Calculations on Cd at the Cr position in A15 Cr3Si (substituted fraction x = 1/24) with rev-vdW-DF2 (remark: doubtful: it includes the strain energy of another functional's geometry) yield a substitution energy E_sub of 4.04 eV.

Calculations on Zr at the Hf position in PdHfSi [Pnma] (substituted fraction x = 1/16) with SG4 (remark: doubtful: it includes the strain energy of another functional's geometry) yield a substitution energy E_sub of -0.16 eV.